## Ba5FNb3O12 (P63/m, #176)
r2SCAN+rVV10 results
G-modulus: 25 GPa
E: 67 GPa

## CO3Ti3 (P21/m, #11)
DFT (r2SCAN) results
G-modulus: 113 GPa
E: 277 GPa

## NiSc2 (Fd-3m, #227)
DFT (r2SCAN) results
G-modulus: 31 GPa
E: 83 GPa

## BaPb3 (P63/mmc, #194)
DFT (r2SCAN) results
G-modulus: 14 GPa
E: 35 GPa

## C4InTi3 (Pm-3m, #221)
DFT (r2SCAN) results
G-modulus: 143 GPa
E: 354 GPa

## Fe3MnSi8 (P4/mmm, #123)
DFT (r2SCAN) results
G-modulus: 125 GPa
E: 307 GPa

## F2Mg (Pa-3, #205)
DFT (r2SCAN) results
G-modulus: 63 GPa
E: 160 GPa
lab value: F2Mg (P42/mnm): shear modulus 54.7 GPa, Young's modulus 114 GPa (polycrystal, hot-pressed)

## monoclinic Bi2Rh
r2SCAN+rVV10 results
G-modulus: 46 GPa
E: 119 GPa

## CoMnO6Sb2 (C2/c, #15)
r2SCAN+U results
G-modulus: 52 GPa
E: 129 GPa

## Ba2IrO5 (Pnma)
r2SCAN+rVV10 results
G-modulus: 52 GPa
E: 133 GPa

## Mo3N4Ta3 (P4mm, #99)
DFT (r2SCAN) results
G-modulus: 180 GPa
E: 457 GPa

## Sb3Sc10Tl3 (P-62m, #189)
r2SCAN+rVV10 results
G-modulus: 54 GPa
E: 131 GPa

## Ac6NpO12 (R-3, #148)
DFT (r2SCAN) results
G-modulus: 48 GPa
E: 126 GPa

## Cs3GaSe3 (P21/c)
r2SCAN+rVV10 results
G-modulus: 7 GPa
E: 19 GPa

## AlAu4 (P213, #198)
DFT (r2SCAN) results
G-modulus: 19 GPa
E: 54 GPa

## A15 Nb3Ge (Pm-3n)
DFT (r2SCAN) results
G-modulus: 58 GPa
E: 158 GPa

## O2Pt (Pa-3, #205)
DFT (r2SCAN) results
G-modulus: 147 GPa
E: 377 GPa

## As2K2Si (Ibam, #72)
DFT (r2SCAN) results
G-modulus: 12 GPa
E: 31 GPa

## Cu9LaMg2 (P63/mmc, #194)
DFT (r2SCAN) results
G-modulus: 44 GPa
E: 117 GPa

## LiMnZn6 (P4/mmm)
DFT (r2SCAN) results
G-modulus: 38 GPa
E: 97 GPa

## AgLaTe2 (P2/m, #10)
r2SCAN+rVV10 results
G-modulus: 14 GPa
E: 37 GPa

## alpha-AsMn
DFT (r2SCAN) results
G-modulus: 45 GPa
E: 111 GPa

## BaY2Se3 (P-3m1)
r2SCAN+rVV10 results
G-modulus: 36 GPa
E: 92 GPa

## Pb3Se4Tl (Cmmm, #65)
r2SCAN+rVV10 results
G-modulus: 20 GPa
E: 53 GPa

## C3Zr4 (C2/m, #12)
DFT (r2SCAN) results
G-modulus: 114 GPa
E: 282 GPa

## O2Ru (P42/mnm, #136)
DFT (PBEsol) results
G-modulus: 97 GPa
E: 262 GPa

## Ba8Mn8O21 (Pm)
r2SCAN+U results
G-modulus: 63 GPa
E: 158 GPa

## B2LuOs (Pnma, #62)
DFT (r2SCAN) results
G-modulus: 142 GPa
E: 354 GPa

## Hf5Sn2 (Cmcm)
DFT (r2SCAN) results
G-modulus: 43 GPa
E: 115 GPa

## AuTeY2 (Cmcm, #63)
DFT (r2SCAN) results
G-modulus: 33 GPa
E: 85 GPa

## Sr2PbN2 (P42/mbc)
DFT (r2SCAN) results
G-modulus: 41 GPa
E: 101 GPa

## gray As
r2SCAN+D4 results
G-modulus: 26 GPa
E: 64 GPa
lab value: Young's modulus 75.8 GPa